{"formula": "diamond cubic Si", "case": "zinc substitutional (Zn_Si), ground-state configuration in each charge state", "xc": "r2SCAN", "relaxation volume (charge state -1, electron reservoir at the VBM) [Å³]": 1.5, "trace of the relaxation volume tensor for q = -1, EF at the CBM [Å³]": 4.3, "dΔE_f/dε for (001) in-plane biaxial strain (positive in tension), q = -1, εF = 0 at the VBM [meV/%]": -11, "rate of change of the formation energy with uniaxial-stress tensile strain along [110], q = -1, Fermi energy at the valence band edge, lowest value over orientations [meV/%]": -32, "upper limit over orientations of the formation energy vs. tensile strain slope, uniaxial stress along [110], charge -1, Fermi energy at the valence band edge [meV/%]": 21}
{"formula": "sinoite (Si₂N₂O)", "case": "iron-on-silicon substitution (Fe_Si), ground-state configuration in each charge state", "xc": "DD-r2SCAN", "remark": "not checked against measurements", "relaxation volume (charge state -2, electron reservoir at the VBM) [Å³]": 15.6, "trace of the relaxation volume tensor for q = -2, EF at the CBM [Å³]": -4.7}
{"formula": "c-BN", "case": "scandium-on-boron substitution (Sc_B), ground-state configuration in each charge state", "xc": "r2SCAN", "remark": "not checked against measurements", "relaxation volume of the defect with charge 0 [Å³]": 13.6, "biaxial strain coefficient of the formation energy, (001) plane, tensile strain positive, charge state q = 0 [meV/%]": -523, "formation energy change per unit tensile strain under [110] uniaxial stress, defect charge 0 [meV/%]": -263}
{"formula": "Ta₂C", "sg": "P3̄m1", "case": "diffusion of interstitial hydrogen, highest saddle point for diffusion in the (001) plane, H coordinated by 3 Ta", "xc": "r2SCAN", "remark": "rough, from a coarse k-mesh", "relaxation volume ΔV_rel [Å³]": 2.4}
{"formula": "wurtzite GaN", "sg": "P63mc", "case": "Y on Ga's site next to a vacancy of Ga, in the lowest form on its migration path", "xc": "HSE06", "remark": "a rival form or path lies close; not checked against measurements", "relaxation volume (charge state -3, electron reservoir at the VBM) [Å³]": 12.4, "trace of the relaxation volume tensor for q = -3, EF at the CBM [Å³]": -5.9}
{"formula": "monoclinic ZrO₂", "sg": "P2₁/c", "case": "tellurium-on-oxygen substitution (Te_O), ground-state configuration in each charge state", "xc": "DD-r2SCAN", "remark": "not checked against measurements", "relaxation volume of the defect with charge 0 [Å³]": 11.2, "biaxial strain coefficient of the formation energy, (001) plane, tensile strain positive, charge state q = 0 [meV/%]": -471, "formation energy change per unit tensile strain under [100] uniaxial stress, defect charge 0 [meV/%]": -60}
{"formula": "β-Ga₂O₃", "sg": "C2/m", "case": "nitrogen-on-oxygen substitution adjacent to a chlorine-on-oxygen substitution (N_O–Cl_O), ground-state configuration in each charge state", "xc": "HSE06", "remark": "not checked against measurements", "relaxation volume (charge state +1, electron reservoir at the VBM) [Å³]": 12.0, "trace of the relaxation volume tensor for q = +1, EF at the CBM [Å³]": 19.4}
{"formula": "low quartz (SiO₂)", "case": "hydrogen in an interstitial position adjacent to fluorine in an interstitial position (Hᵢ–Fᵢ), ground-state configuration in each charge state", "xc": "HSE06", "remark": "the pair may not be bound; not checked against measurements", "relaxation volume (charge state -2, electron reservoir at the VBM) [Å³]": 24.4, "trace of the relaxation volume tensor for q = -2, EF at the CBM [Å³]": -9.3, "dΔE_f/dε for (001) in-plane biaxial strain (positive in tension), q = -2, εF = 0 at the VBM [meV/%]": -80, "rate of change of the formation energy with uniaxial-stress tensile strain along [100], q = -2, Fermi energy at the valence band edge, lowest value over orientations [meV/%]": -46, "upper limit over orientations of the formation energy vs. tensile strain slope, uniaxial stress along [100], charge -2, Fermi energy at the valence band edge [meV/%]": -26}